Simulation summary

| Formula | Case | Theory | Remark | Result |
|---|---|---|---|---|
| bare (100)-oriented copper surface | ordered monolayer of the thiol C12H23F3S (R-SH → RS* + ½ H2, R = 12,12,12-trifluorododecyl), 3.16 molecules/nm², 1 per cell | r2SCAN+rVV10 on rev-vdW-DF2 geometries | this kind of calculation missed its lab check; without the metal adatoms that real thiolates bind; such changes were mostly too negative | WF shift vs. uncoated substrate -0.76 eV |
| bare (110)-oriented molybdenum surface | ordered monolayer of the thiol C6H5F9S (R-SH → RS* + ½ H2, R = 1H,1H,2H,2H-perfluorohexyl), 2.86 molecules/nm², 1 per cell | r2SCAN+rVV10 on rev-vdW-DF2 geometries | this kind of calculation missed its lab check; such changes were mostly too negative | WF shift vs. uncoated substrate -0.23 eV |
| bare (110)-oriented tungsten surface | ordered monolayer of the phosphonic acid C12H27O3P (R-PO(OH)2 → RPO3H* + ½ H2, R = dodecyl), 3.54 molecules/nm², 1 per cell | rev-vdW-DF2 | this kind of calculation missed its lab check; such changes were mostly too negative | WF shift vs. uncoated substrate -2.14 eV |
| bare m-HfO$_2$(001) surface | ordered monolayer of the alcohol C8H18O (R-OH → RO* + H*, R = octyl, H* on a surface anion), 3.79 molecules/nm², 1 per cell | BEEF-vdW on rev-vdW-DF2 geometries | this kind of calculation missed its lab check; such changes were mostly too negative | Φ$_{coated}$ − Φ$_{uncoated}$ (step in E$_{vac}$ at zero band bending) -1.35 eV |